Zr15TaO32 [I222]
functional: r2SCAN
shear modulus μ: 66 GPa
elastic modulus: 178 GPa

Na6ZnO4 [P63mc], (10-10) surface
functional: r2SCAN+rVV10
VBM depth below vacuum: 2.72 eV